DFT results

* SnPt2SSe5 in P3m1: DFT (LDA) (remark: doubtful: it includes the strain energy of another functional's geometry) E_form -0.4 eV per atom